First-principles data

We ran PBEsol on an isolated Ti adatom on the bare TiC(100) surface (unreacted with the surface) (remark: the same calculation in r2SCAN+rVV10 missed its lab check) and found that its adatom adsorption energy vs. free atom, sign chosen so that positive means bound is 4.55 eV.